DFT results

Compound, Case, Theory, Remark, Peak cross-section of the O K-edge absorption (1st of 3 peaks) [Mb], Peak cross-section of the O K-edge absorption (2nd of 3 peaks) [Mb], Peak cross-section of the O K-edge absorption (3rd of 3 peaks) [Mb]
amorphous InGaZnO4 of low density (5.24 g/cm³), "O atom (of a hydroxyl; neighbours In at 2.02 Å (which has 4 O), In at 2.12 Å (5 O); H at 0.996 Å; 1.0 Å from the defect) at interstitial H (charge +1; as a hydroxyl; nearest metals Zn at 2.4 Å, In at 2.5 Å, In at 2.7 Å, In at 2.7 Å and Zn at 3.6 Å), 1 eV broadening, energy scale calibrated to ZnO's measured peak", r2SCAN with half a core hole, not checked against measurements; a learned potential made the glass, 0.60, 1.14, 1.15